Simulation summary

According to LAK on r²SCAN geometries, an O atom (neighbours Ga at 1.81 Å (which has 4 O), In at 2.07 Å (5 O), In at 2.14 Å (4 O); 4.47 Å from the defect) at an O vacancy holding one H (charge 0; as H on metal; the missing O was bonded to 2 In and 1 Zn; nearest metals In at 2.0 Å, Zn at 2.1 Å, In at 2.6 Å, Ga at 3.2 Å and Ga at 3.3 Å) in non-crystalline InGaZnO4 formed by cooling at 270 kelvin per picosecond (remark: not checked against measurements; a learned potential made the glass; it may ionize in a larger cell; this form is never the stable one in HSE06) has an isotropic ¹⁷O hyperfine coupling of -64.8 MHz, a principal ¹⁷O hyperfine value (smallest in size) of -57.8 MHz, a principal ¹⁷O hyperfine value (middle in size) of -58.2 MHz and a principal ¹⁷O hyperfine value (largest in size) of -78.3 MHz.
At the HSE06 on r²SCAN geometries level, an O atom (neighbours Ga at 1.84 Å (which has 4 O), Ga at 1.90 Å (4 O), Zn at 2.00 Å (4 O); 2.46 Å from the defect) at an O vacancy with one H 2.4 Å away (charge 0; as H on metal; the missing O was bonded to 1 Ga and 2 Zn; the metals nearest to the vacant site are Zn at 1.6 Å, Ga at 1.8 Å, Ga at 2.7 Å, Zn at 2.9 Å and Zn at 3.4 Å) in amorphous indium gallium zinc oxide with an atomic ratio of In:Ga:Zn = 1:3:6 (remark: not checked against measurements; a learned potential made the glass; this form is never the stable one in HSE06) shows an isotropic ¹⁷O hyperfine coupling of -34.8 MHz, a principal ¹⁷O hyperfine value (smallest in size) of -27.0 MHz, a principal ¹⁷O hyperfine value (middle in size) of -27.2 MHz and a principal ¹⁷O hyperfine value (largest in size) of -50.2 MHz.
At the DFT-r2SCAN level, an O atom (neighbours In at 2.10 Å (which has 4 O), Zn at 2.13 Å (5 O), In at 2.27 Å (6 O), In at 2.29 Å (4 O); 3.31 Å from the defect) at an O vacancy with one H 3.5 Å away (charge 0; as H on metal; the missing O was bonded to 2 In, 1 Ga and 1 Zn; the metals nearest to the vacant site are Zn at 1.9 Å, In at 1.9 Å, Zn at 2.7 Å, In at 2.7 Å and In at 3.5 Å) in amorphous In-Ga-Zn oxide (In:Ga:Zn = 4:1:1) (remark: not checked against measurements; a learned potential made the glass; it may ionize in a larger cell; this form is never the stable one in HSE06) shows an isotropic ¹⁷O hyperfine coupling of -63.8 MHz, a principal ¹⁷O hyperfine value (smallest in size) of -54.4 MHz, a principal ¹⁷O hyperfine value (middle in size) of -54.6 MHz and a principal ¹⁷O hyperfine value (largest in size) of -82.4 MHz.
At the DFT-r2SCAN level, an O atom (neighbours Ga at 1.85 Å (which has 4 O), Ga at 1.88 Å (4 O), Ga at 1.98 Å (4 O); 5.57 Å from the defect) at an O vacancy (charge +1; the missing O was bonded to 3 Ga; nearest metals Ga at 1.9 Å, Ga at 2.2 Å, Ga at 3.1 Å, Ga at 3.1 Å and Ga at 3.2 Å) in amorphous Ga2O3 (a-Ga2O3) (remark: not checked against measurements; a learned potential made the glass; this form is never the stable one in HSE06) shows an isotropic ¹⁷O hyperfine coupling of -153 MHz, a principal ¹⁷O hyperfine value (smallest in size) of -138 MHz, a principal ¹⁷O hyperfine value (middle in size) of -139 MHz and a principal ¹⁷O hyperfine value (largest in size) of -182 MHz.